DFT results

## Mg2Pd (P6222)
EAM (force field) results
remark: doubtful: it relaxed to a cell whose proportions differ from the given one's by over 8%; without LO-TO splitting
highest zone-center phonon: 297 cm-1

## AlIn2P2As (P3m1, no. 156)
DFT-PBE results
lattice constant a: 4.161 Å
lattice constant c: 10.18 Å
density: 4.282 g/cm³
mean distance to the nearest neighbour: 2.493 Å
shortest distance from P to its first shell of neighbours: 2.374 Å
longest distance from P to its first shell of neighbours: 2.571 Å